Simulation summary

Task: estimate the rev-vdW-DF2 result for titanium (No. 191) (remark: doubtful: the average over energy may be far from the value at the Fermi level itself, and can even change the other way).
Answer: density of states within about 0.2 eV of the Fermi level 1.051 states/eV per atom

Q: What does RPBE give for ScVC2 (R-3m) (+2.4% biaxial strain in the (10-10) plane)?
A: The density of states within about 0.2 eV of the Fermi level is 0.223 states/eV per atom and the mean Fermi velocity is 4.218 10⁵ m/s.

Task: estimate the GGA-PBEsol result for ZrTiSi2 (P21/m) (+1% biaxial strain in the (100) plane).
Answer: density of states within about 0.2 eV of the Fermi level 0.290 states/eV per atom, energy relative to the unstrained cell 3.055 meV/atom and mean in-plane stress, positive in tension 3.044 GPa

Q: What does r²SCAN give for TaBiCa2O6 (No. 123) (remark: doubtful)?
A: The density of states within about 0.2 eV of the Fermi level is 0.100 states/eV per atom.

Task: estimate the WC result for fluorite-type platinum dialuminide.
Answer: density of states within about 0.2 eV of the Fermi level 0.393 states/eV per atom and mean Fermi velocity 9.977 10⁵ m/s

Task: estimate the rev-vdW-DF2 result for CoAgAl (I4mm) (+0.8% uniaxial strain along [001]) (remark: doubtful).
Answer: density of states within about 0.2 eV of the Fermi level 0.474 states/eV per atom

Task: estimate the GGA-PBE result for Ni2CoFeB4 (No. 6).
Answer: density of states within about 0.2 eV of the Fermi level 0.390 states/eV per atom

Q: What does GGA-PBE give for B2 FeCo (No. 221)?
A: The density of states within about 0.2 eV of the Fermi level is 0.597 states/eV per atom, the mean Fermi velocity is 4.477 10⁵ m/s, the spin polarisation near the Fermi level is -49.56 % and the largest spin moment on one atom is 2.925 μB.
In experiments on FeCo (Pm-3m), the ordered moment is 2.8 μB (for Fe, ordered alloy, approximate, neutron diffraction and magnetization).

Task: estimate the rev-vdW-DF2 result for NbNi4Sn (F-43m).
Answer: density of states within about 0.2 eV of the Fermi level 0.847 states/eV per atom, spin polarisation near the Fermi level -22.40 % and largest spin moment on one atom 0.195 μB

Q: What does GGA-PBEsol give for Cr3TiO6 (No. 146) (ε_[1-100] = -2%, uniaxial)?
A: The density of states within about 0.2 eV of the Fermi level is 0.357 states/eV per atom, the spin polarisation near the Fermi level is -99.80 %, the largest spin moment on one atom is 2.128 μB, the energy relative to the unstrained cell is 1.772 meV/atom and the uniaxial stress, positive in tension is -3.018 GPa.

Task: estimate the GGA-PBE result for Nb2Ru2ZrN5 (No. 44) (under an applied pressure of 5 GPa).
Answer: density of states within about 0.2 eV of the Fermi level 0.504 states/eV per atom

Q: What does DFT-LDA give for WVSc (No. 74)?
A: The density of states within about 0.2 eV of the Fermi level is 1.872 states/eV per atom and the largest spin moment on one atom is 0.001 μB.